Computed values

crystal, space group, functional, result
SrTi3N4, R-3m, DFT-r2SCAN, crystal density 5.45 g/cm3; energy above the lowest-energy combination of other phases 144 meV atom⁻¹; E_coh 6.01 eV atom⁻¹; electronic density of states at the Fermi level N(E_F) 0.28 per eV per atom
La4Ti2W7O27, Cmmm, DFT-r2SCAN, crystal density 7.46 g/cm3; energy above the lowest-energy combination of other phases 45 meV atom⁻¹; E_coh 6.76 eV atom⁻¹; electronic density of states at the Fermi level N(E_F) 0.25 per eV per atom
(SF3)(BF4) (trifluorosulfonium tetrafluoroborate), Pnma, r2SCAN+rVV10, crystal density 2.64 g/cm3; energy above the lowest-energy combination of other phases -36 meV atom⁻¹; E_coh 4.08 eV atom⁻¹
Cs3Rb6Tl3Re12Te29Se, R3, r2SCAN+rVV10, crystal density 6.45 g/cm3; energy above the lowest-energy combination of other phases 22 meV atom⁻¹
SiC4, Pn-3m, DFT-r2SCAN, crystal density 1.44 g/cm3; energy above the lowest-energy combination of other phases 935 meV atom⁻¹; E_coh 6.21 eV atom⁻¹
Cu2SCl, P-4m2, DFT-r2SCAN, crystal density 4.36 g/cm3; energy above the lowest-energy combination of other phases -6 meV atom⁻¹; E_coh 3.48 eV atom⁻¹; electronic density of states at the Fermi level N(E_F) 0.53 per eV per atom
Mo4RuSi3, I4/mcm, DFT-r2SCAN, crystal density 8.42 g/cm3; energy above the lowest-energy combination of other phases 71 meV atom⁻¹; E_coh 5.73 eV atom⁻¹; electronic density of states at the Fermi level N(E_F) 0.72 per eV per atom
Ir6Ga2B, Fm-3m, r2SCAN+rVV10, crystal density 17.73 g/cm3; energy above the lowest-energy combination of other phases 103 meV atom⁻¹; E_coh 6.60 eV atom⁻¹; electronic density of states at the Fermi level N(E_F) 0.57 per eV per atom
TaInAsSe, P3m1, r2SCAN+rVV10, crystal density 8.14 g/cm3; energy above the lowest-energy combination of other phases 237 meV atom⁻¹; E_coh 4.61 eV atom⁻¹; electronic density of states at the Fermi level N(E_F) 0.50 per eV per atom
Cd4Zn3Be13Te20, P-4m2, r2SCAN+rVV10, crystal density 5.41 g/cm3; energy above the lowest-energy combination of other phases 38 meV atom⁻¹; E_coh 3.22 eV atom⁻¹
Pt2Te, P63/mmc, DFT-r2SCAN, crystal density 14.65 g/cm3; energy above the lowest-energy combination of other phases 65 meV atom⁻¹; E_coh 4.73 eV atom⁻¹; electronic density of states at the Fermi level N(E_F) 0.50 per eV per atom
Sc3VB8, P6/mmm, DFT-r2SCAN, crystal density 4.01 g/cm3; energy above the lowest-energy combination of other phases 12 meV atom⁻¹; E_coh 6.40 eV atom⁻¹; electronic density of states at the Fermi level N(E_F) 0.20 per eV per atom
Mg2HfZr3N6, P63/mmc, DFT-r2SCAN, crystal density 6.99 g/cm3; energy above the lowest-energy combination of other phases 22 meV atom⁻¹; E_coh 6.38 eV atom⁻¹; electronic density of states at the Fermi level N(E_F) 0.08 per eV per atom
W2TeS3, Cm, r2SCAN+rVV10, crystal density 8.13 g/cm3; E_coh 5.43 eV atom⁻¹
TlPt3O6, Cmmm, DFT-PBEsol, crystal density 12.07 g/cm3; energy above the lowest-energy combination of other phases 47 meV atom⁻¹; electronic density of states at the Fermi level N(E_F) 0.27 per eV per atom
IrPt2, P4/nmm, r2SCAN+rVV10, crystal density 21.82 g/cm3; E_coh 6.60 eV atom⁻¹; electronic density of states at the Fermi level N(E_F) 1.136 per eV per atom